First-principles data

| formula | symmetry | system | theory | formation energy of a 5 nm nanoparticle from MLIP-relaxed slabs (no DFT relaxation) [eV per atom] |
|---|---|---|---|---|
| NaPd₃AsP₅ | C2/c | - | PBEsol, with faces that a learned potential relaxed and DFT didn't | -0.306 |
| InTaS2 | P-6m2 | - | r²SCAN+rVV10, with faces that a learned potential relaxed and DFT didn't | -0.873 |
| La₅Ge₃ | P6₃/mcm | face: (0 0 1) | r²SCAN, with faces that a learned potential relaxed and DFT didn't | -0.562 |
| HgIn₂SnP₄ | I4̄2m | - | r²SCAN+rVV10, with faces that a learned potential relaxed and DFT didn't | -0.007 |
| DyFeSi | P4/nmm | face: (0 0 1) | r²SCAN, with faces that a learned potential relaxed and DFT didn't | -0.331 |
| Sc₂CI | P6₃/mmc | face: (0 0 1) | r²SCAN, with faces that a learned potential relaxed and DFT didn't | -0.762 |
| RbY₃(CN₂)₅ | P2₁/m | - | r²SCAN, with faces that a learned potential relaxed and DFT didn't | -0.806 |
| NaRhBi | I4/mmm | face: (0 0 1) | r²SCAN+rVV10, with faces that a learned potential relaxed and DFT didn't | -0.113 |